DFT results

compound; symmetry; case; method; remark; result
anatase titania; -; (Y(Ti) + N(O)) complex, charge -1, spin 1/2, about C2v symmetry; hybrid DFT (HSE06); this charge is never the stable one; "sum of N atomic spin populations 0.86 electrons; sum of O atomic spin populations 0.17 electrons; sum of Ti atomic spin populations -0.04 electrons; sum of Y atomic spin populations 0.01 electrons"
β-Si3N4; P63/m; interstitial Rh, charge +1, spin 1, about S6 symmetry; hybrid DFT (HSE06); -; "sum of N atomic spin populations 0.36 electrons; sum of Rh atomic spin populations 1.64 electrons; sum of Si atomic spin populations 0.00 electrons"
sinoite (disilicon dinitride oxide); -; Sc(Si) defect, charge 0, spin 1/2, about C1 symmetry; PBEsol on HSE06 geometries; -; "sum of N atomic spin populations 0.88 electrons; sum of O atomic spin populations 0.12 electrons; sum of Sc atomic spin populations -0.01 electrons; sum of Si atomic spin populations 0.01 electrons"
cubic yttrium(III) oxide; Ia-3; (V(O) + N(O)) complex, charge +2, spin 1/2, about C1 symmetry; DD-PBE0 on HSE06 geometries; -; "sum of N atomic spin populations 0.88 electrons; sum of O atomic spin populations 0.09 electrons; sum of Y atomic spin populations 0.04 electrons"